Computed values

Calculations on Mg_i in W2C (#162) with PBEsol on r2SCAN geometries (remark: not checked against measurements) yield an E_sol(Mg) vs. bulk Mg of 5.68 eV.

With PBEsol on r2SCAN geometries, we obtain for Hf_Ta in Ta5N6 (#193) (lowest-energy inequivalent site) (remark: not checked against measurements) a solution energy of Hf relative to bulk Hf and bulk Ta of -1.71 eV.

With r2SCAN+rVV10, we obtain for one Cl2 molecule in regular-density glassy SiO2 (structure created by bond switching) (deepest energy well in a single cell, centered 3.42 Å from the closest atom of the undisturbed matrix, with a closest contact of 3.04 Å between Cl and O) (remark: not checked against measurements; the glass is a bond-switching model) an incorporation energy relative to the isolated gas species (negative if bound) of -0.58 eV and a change in zero-point energy on dissolution of 0.01 eV.

With HSE06 on r2SCAN geometries, we obtain for an extra Mo atom in amorphous As2Se3 (charge +2, Fermi level at mid-gap, mean over cells' lowest sites) (remark: not checked against measurements; a learned potential made the glass; the guest binds to a flaw of the glass in some cells) an incorporation energy relative to an isolated Mo atom of -4.88 eV.

With optB86b-vdW on r2SCAN geometries, we obtain for Li_Ni in NiSi2 (#225) (chemical-potential range limited by precipitation of the pure elements or by vacancies forming spontaneously, without other compounds as competing phases) (remark: not checked against measurements) a solution energy of Li under Ni-rich conditions, relative to bulk Li of 2.35 eV and a solution energy of Li under Si-rich conditions, relative to bulk Li of 1.37 eV.

Calculations on Ga_Ta in Ta2N (#162) (chemical-potential range limited by precipitation of the pure elements or by vacancies forming spontaneously, without other compounds as competing phases) with r²SCAN (remark: not checked against measurements) yield a solution energy of Ga under Ta-rich conditions, relative to bulk Ga of 2.51 eV and a solution energy of Ga under N-rich conditions, relative to bulk Ga of 0.97 eV.

With RPBE on r2SCAN geometries, we obtain for Cr_i in ZrB2 (#191) (remark: not checked against measurements; may not be converged with the cell's size; it pushes an atom of B off its site) an E_sol(Cr) vs. bulk Cr of 9.03 eV.

Calculations on Bi_W in W (#223) (lowest-energy inequivalent site) with optB86b-vdW on r2SCAN geometries (remark: not checked against measurements) yield an E_sol(Bi) vs. bulk Bi of 3.60 eV.